First-principles data

a lone Mg adatom on the CH₃-terminated Si(111) surface, one CH₃ per top-layer Si atom was studied in rev-vdW-DF2 (remark: the same calculation in r2SCAN+rVV10 missed its lab check on metal adatoms), where its adsorption energy from the free atom, in one structure with a surface group's bond to H opened equals 0.305 eV.